formula  symmetry  case  theory  remark  result
Li4H8O4Br3Cl  Pm  -  PBE+D2  doubtful: it includes the strain energy of another functional's geometry  formation enthalpy -1.4 eV per atom
SrAuSi3  I4mm  -  SevenNet-l3i5 (machine-learned potential)  -  formation enthalpy -0.4 eV per atom
Sb4SSe2Te3  -  sheet  DFT (r2SCAN)  -  length of lattice vector a 4.147 angstrom; cell parameter along the b axis 7.215 angstrom; separation of the outermost nuclei along the surface normal 7.083 angstrom
α-Sn  Fd-3m  neutral F interstitial, 32-atom cell, from the pure elements  DFT-PBE  doubtful  energy of formation -2.5 eV
B2 AgSc  Pm-3m  (110) surface, 9.6 Å film  DFT-PBEsol  -  calculated bandgap 0.0 eV
In2Hf2O7  C2/m, monoclinic  -  DFT-PBEsol  -  lowest zone-centre optic mode frequency (negative when imaginary) 26.85 1/cm; average electronic part of the relative permittivity 3.964; direction-averaged n(0) 1.991
InAl2Sb3  P3m1, trigonal  -  PET-OMat-S (machine-learned potential)  -  mean atomic volume 32 Å^3/atom
NaBiSe2  I41/amd, tetragonal  -  SevenNet-l3i5 (machine-learned potential)  -  mean atomic volume 27 Å^3/atom